Simulation summary

compound, symmetry, case, functional, remark, result
diamond-cubic Ge, Fd-3m, "In on Ge's site next to a vacancy of Ge, at the measured lattice, charge 0, spin 1/2, about C2h symmetry, nucleus: Ge with 4 Ge at 2.45 to 2.49 Å, 2.49 Å from the atom with the most spin, mean of 2 alike", PBEsol on HSE06 geometries, probably depends on the cell's size; sensitive to the k-mesh, spin density integrated over the atom's Voronoi cell 0.007 electrons
beta-Ga2O3, C2/m, "C on O's site next to interstitial H, on the O site with 3 Ga neighbours at a mean 1.91 Å, net spin 0 μB at charge +1 and 1 μB at charge 0, in a metastable form at charge +1", HISS, "a lower electronic state was found; one charge is never the lowest (negative U); one vibration describes it poorly; the host also self-traps holes; from an extrapolated curve; such barriers missed their lab check, and real ones can be far lower", "non-radiative hole-capture barrier by Marcus theory, starting from charge state 0 0.00 eV"
vitreous GeSe₂, -, "one HCl molecule, TS geometry at one supercell's bottleneck, centred 2.19 Å from the nearest atom of the empty host, with a closest H–Se contact of 2.04 Å", r²SCAN+rVV10, a learned potential made the glass, molecular Bader charge -0.11 e; separation of the bonded atoms in the molecule 1.334 Å; maximum atomic displacement of the glass 1.35 Å; glass-network distortion energy ΔE_dist 0.54 eV
platinum, Fm-3m, "Ni–vacancy pair moving on the Pt sublattice, path: the lowest for long-range travel", DFT-PBEsol, a rival form or path lies close; this method missed its lab check, "ΔP_min, lowest principal value of the transition-state elastic dipole tensor less the orientational average of the ground-state one (P > 0 for expansion) 0.2 eV; intermediate principal value of the saddle-point elastic dipole tensor relative to the orientation-averaged ground state (positive = expansive) 1.0 eV; maximum eigenvalue of the elastic dipole difference P_saddle − ⟨P_gs⟩, with ⟨ ⟩ the average over orientations (positive = expansive) 8.8 eV"
"amorphous mixed oxide of indium, gallium and zinc in the atomic proportions 2:3:1", -, "O atom (of a hydroxyl; neighbours Zn at 2.05 Å (which has 4 O), In at 2.16 Å (4 O); H at 0.968 Å; 0.97 Å from the defect) at interstitial H (charge -1; as a hydroxyl; nearest metals Zn at 2.4 Å, Zn at 2.5 Å, In at 2.6 Å, Ga at 2.9 Å and Ga at 3.3 Å)", DFT-r2SCAN, "such values missed their lab check; a learned potential made the glass; metals trap two of the electrons, and in HSE06 such forms are almost never as stable as charge +1; includes a lasting rearrangement of the glass", ¹⁷O NMR quadrupolar coupling parameter C_Q -6.10 MHz; asymmetry parameter η of the electric field gradient tensor 0.38
"aqueous Si(SiH₃)₂(OH)-H + OH⁻ reaction (Si-H cleavage, Si cluster model)", -, "3 extra explicit H2O, [etchant] = 1 M, associative pathway", DLPNO-CCSD(T)/CBS//B3LYP-D4 plus ωB97M-V/SMD solvation, "this method missed its lab check; in ωB97M-V/SMD it lies below a neighboring minimum, so is no barrier from that side", "ΔG(TS3, H transfer) vs. separated reactants at 25 °C 32.8 kJ/mol"
"amorphous mixed oxide of indium, gallium and zinc in the atomic proportions 2:1:3", -, "H atom (neighbours Zn at 1.75 Å (which has 3 O), In at 2.12 Å (5 O), Zn at 2.15 Å (4 O); nearest O at 2.75 and 2.92 Å) at an O vacancy holding one H (charge -1; as H on metal; the missing O was bonded to 1 In and 3 Zn; nearest metals Zn at 2.0 Å, Zn at 2.2 Å, In at 2.2 Å, Zn at 2.4 Å and Zn at 3.2 Å)", DFT-r2SCAN, "such values missed their lab check, which had only other elements; a learned potential made the glass; it may ionize in a larger cell; metals trap two of the electrons, and in HSE06 such forms are almost never as stable as charge +1", ²H QCC (C_Q) 0.033 MHz; asymmetry parameter η of the electric field gradient tensor 0.71
amorphous In-Ga oxide (In:Ga = 2:1), -, "O atom (bonded to 3 In; 3.23 Å from the defect) at interstitial H (charge +1; as a hydroxyl; nearest metals In at 2.5 Å, In at 2.6 Å, In at 2.8 Å, Ga at 2.8 Å and In at 3.1 Å)", LAK on r²SCAN geometries, such values missed their lab check; a learned potential made the glass, ¹⁷O NMR quadrupolar coupling parameter C_Q 5.06 MHz
clean m-HfO₂(-111), -, "reaction MgCp2 → Mg(C5H5)* + C5H5* (dissociative adsorption), calculated in a cell of 1.31 square nanometers", RPBE//r²SCAN+rVV10, not checked against measurements, "reactant adsorption energy (negative if bound) 0.34 eV; product energy relative to the isolated reactants 0.07 eV; ΔE_rxn relative to the separated reactants, best site found -0.09 eV"
"amorphous mixed oxide of indium, gallium and zinc in the atomic proportions 5:1:6", -, "Zn atom (bonded to 4 O; 2.79 Å from the defect) at an O vacancy with one H 2.7 Å away (charge -1; as H on metal; the missing O was bonded to 2 In and 2 Zn; the metals nearest to the vacant site are In at 1.7 Å, Zn at 1.9 Å, In at 2.0 Å, Zn at 2.7 Å and Ga at 3.6 Å)", HSE06 on r²SCAN geometries, "such values missed their lab check; a learned potential made the glass; it may ionize in a larger cell; metals trap two of the electrons, and in HSE06 such forms are almost never as stable as charge +1", ⁶⁷Zn quadrupolar coupling constant C_Q -26.5 MHz
HZO, Pc, "interstitial H neighboring a W-on-Hf substitution, polar orthorhombic phase, Hf and Zr in alternate (001) planes, charge -2, C1 symmetry, local vibrational mode: the 2nd highest of 3", HSE06 at r²SCAN's lattice, -, harmonic vibrational frequency 1338 cm-1
YAG (Y3Al5O12), Ia-3d, "Cd on Al's site, on the 16a site with 6 O neighbours at a mean 1.92 Å, in the growth that favours it most, with chemical potentials relative to the elements of -1.42 eV for Cd and -6.85 eV for Al", r²SCAN with HSE06 band edges, not converged with the cell's size; not checked against measurements, formation energy at the VBM for charge state -1 4.09 eV; energy of defect formation with the Fermi level at the gap centre 0.96 eV
rhombohedral antimony telluride, R-3m, Ir-on-Sb substitution, r²SCAN+rVV10 with HSE06 band edges, this method missed its lab check, only thermodynamically stable charge state 0.00 e
substitutional N on an O site with added H near the amorphous Al₂O₃/amorphous InGa₃Zn₂O₈ interface, -, "in the amorphous InGa₃Zn₂O₈, 0.2 Å away from interface 1", DFT-r2SCAN, one site in one model; a metastable level in HSE06; the glass itself may hold the carrier; the passivant doesn't stay bonded at the defect; a nearby site is lower; a lower state of another sort isn't counted; includes a wider rearrangement of the stack; its depth differs with its charge; the same calculation in HSE06 missed its lab check, "ε(+3/+2) − E_VBM, a-InGa₃Zn₂O₈ 1.35 eV"
CuAu-I ordered InGaAs₂, P-4m2, "interstitial H neighboring a Be-on-Ga substitution, In and Ga in alternate (001) planes (the real alloy is mostly random), charge 0, Cs symmetry, local vibrational mode: the 2nd highest of 6", RPBE at r²SCAN's lattice, the cell may be too small, "ω_harm (64-site cell, 1 k-point) 552 cm-1"
Be/Zr co-substituted wurtzite GaN with cation-site fractions of 25% Be and 25% Zr, -, "fully relaxed, single Ga₂₄Be₁₂Zr₁₂N₄₈ SQS", r²SCAN+rVV10, not checked against measurements, thickness coupling coefficient kt² 6.1 %
antipolar o-HfO₂ (Pbca) with 6.25% Sc cation substitution compensated by 1.56% vacancies on the O sublattice, -, "lattice-matched to the polar phase's (111) plane under +1% biaxial strain, own minimum-energy orientation, cation disorder from a single Hf₃₀Sc₂O₆₃ SQS", r²SCAN+rVV10, -, "cell volume per cation 33.44 Å^3; average in-plane normal stress, (σ_1 + σ_2)/2, tension positive 5.2 GPa"
"aqueous conversion of [Ga(C8H4O4)(H2O)4]⁺ (octahedral, singlet, ligand bound by 2 carboxyl O) to [Ga(C8H5O4)(OH)(H2O)3]⁺ (trigonal bipyramidal, singlet, ligand bound by 1 carboxyl O, protonated at carboxyl O)", -, "balanced by liquid water; ligand, in any protonation state: phthalate", ωB97M-V/SMD//B3LYP-D4 with no outer waters, not checked against measurements, standard Gibbs free energy change at 25 °C 14.9 kJ/mol
MoF₆ + Si₂H₆ reaction MoF₆(g) + 3/2 Si₂H₆(g) → Mo(s) + 3 SiF₂(g) + 9/2 H₂(g), -, -, r²SCAN+rVV10//rev-vdW-DF2, "this method missed its lab check, putting depositions too far uphill", "ZPE-uncorrected reaction energy (electronic energies only) -1.21 eV; ΔG_rxn (200 °C, each gas at 1 bar) -4.69 eV; ΔG_rxn (300 °C, each gas at 1 bar) -5.35 eV; ΔG_rxn (400 °C, each gas at 1 bar) -6.01 eV"
amorphous Ga-Zn oxide (Ga:Zn = 1:1), -, "11 O atoms (those within 4 Å of the defect) at interstitial H (charge -1; as H on metal; nearest metals Ga at 1.5 Å, Zn at 2.1 Å, Ga at 2.7 Å, Zn at 2.9 Å and Ga at 3.1 Å)", DFT-r2SCAN, "not checked against measurements; a learned potential made the glass; usually not the lowest form at this charge; includes a lasting rearrangement of the glass; without the cell's charged background, about 0.2 eV higher per unit of positive charge", "average O 1s XPS binding-energy shift (initial-state approximation, referenced to the same atoms without the defect) -0.09 eV"
Si-N bond-breaking reaction in wet etching of silicon nitride by aqueous F⁻ (cluster model Si(NH₂)₂(OH)-NHSiH₃), -, "4 extra explicit H2O, [etchant] = 1 M, associative pathway", ωB97M-V/C-PCM//B3LYP-D4, this method missed its lab check; the change with temperature is unreliable; ωB97M-V's Si-N barriers are far below those from measured etch rates, decadic logarithm of the Eyring–Polanyi rate per bond in s⁻¹ at 80 °C with etchant at 1 mol dm⁻³ 1.1
surface reaction RuCl₂(CO)₃* + AlH₂* ⟶ RuCl(CO)₃* + AlH₂Cl* on the Al/Ru-terminated RuAl(110) slab, -, -, harmonic transition-state theory on rev-vdW-DF2, this method missed its lab check on barriers, log10 of the forward rate constant in site⁻¹ s⁻¹ at 200 °C and unit coverages 5.0; log10 of the forward rate constant in site⁻¹ s⁻¹ at 300 °C and unit coverages 6.5; log10 of the forward rate constant in site⁻¹ s⁻¹ at 400 °C and unit coverages 7.5; base-10 logarithm of the per-site reverse rate constant in s⁻¹ at 300 °C and unit coverages -6.9
O on N's site with added H near the interface of pseudomorphic Al0.25Ga0.75N on GaN(0001), -, "Al₀.₂₅Ga₀.₇₅N/GaN interface 1, gallium-polar (0001) orientation of the GaN, 4.2 Å into the GaN", DFT-HSE06, one site in one model; the passivant doesn't stay bonded at the defect; not checked against measurements, "E_B for H relative to H_i 5.3 Å into GaN (E_F at GaN VBM, E_B > 0 bound) -0.36 eV; binding energy (positive if bound) relative to interstitial H 5.3 Å into the GaN, Fermi level at mid-gap of GaN -0.36 eV; hydrogen binding energy (> 0 if bound) relative to the interstitial 5.3 Å within GaN, E_F at the CBM of GaN 0.74 eV"
bilayer of GaSe-type GaInS2 (S-In-Ga-S from the bottom) on GaSe in AbbA CbbC stacking, -, "stacking order: bottom → top, anions: uppercase, in-plane lattices: strained to match", DFT (LDA), not checked against measurements, "VBM energy with the top-side vacuum level set to zero -5.541 eV; E_C − E_vac,top -4.360 eV"